First-principles data

Heusler TiCu2Al | PET-OMAD-S (machine-learned potential) | E_form -0.3 eV/atom